Simulation summary

We ran r2SCAN meta-GGA on Sc2AlTi2N3 (No. 194) and found that its computed electronic band gap is 0.00 eV.
We ran HSE06 hybrid DFT on Rb2BaPt2(CN)8 (P4/mmm) and found that its computed electronic band gap is 2.80 eV.
We ran r²SCAN+U on Li4Al3Cr3Sb2O16 (No. 8) and found that its computed electronic band gap is 3.02 eV.
When magnesium hafnate (No. 161) is calculated with HSE06 hybrid DFT, the computed electronic band gap is 6.97 eV.
When CsK2Ag3As2 (R-3m) is calculated with r²SCAN+rVV10, the computed electronic band gap is 1.20 eV.
When NaAsTeO6 (No. 163) is calculated with r2SCAN meta-GGA, the computed electronic band gap is 3.58 eV.
When ScInS3 (No. 36) is calculated with DD-RSH-CAM with spin-orbit coupling, the computed electronic band gap is 3.20 eV.
We ran DD-r²SCANH with spin-orbit coupling on Hf2TiO6 (No. 60) and found that its computed electronic band gap is 5.70 eV.
When Mg3ZnTe4 (No. 215) is calculated with HSE06 hybrid DFT, the computed electronic band gap is 2.76 eV.
When Y2Mn2O7 (No. 227) is calculated with r2SCAN meta-GGA, the computed electronic band gap is 1.81 eV.
When Ag2CO3 (P21/m) is calculated with HSE06 hybrid DFT, the computed electronic band gap is 1.87 eV. As measured, it has a band gap of 2.5 eV (monoclinic).
We ran HSEsol on ScGaO3 (No. 12) and found that its computed electronic band gap is 5.37 eV.
We ran HSE06 hybrid DFT on Na5TaO5 (No. 15) and found that its computed electronic band gap is 4.12 eV.
When TcP3 (No. 62) is calculated with HSE06 hybrid DFT, the computed electronic band gap is 0.94 eV.
When TeI3Cl (No. 31) is calculated with optB86b-vdW, the computed electronic band gap is 1.09 eV.
We ran HSE06 hybrid DFT on MgCdZn2Se4 (No. 121) and found that its computed electronic band gap is 2.38 eV.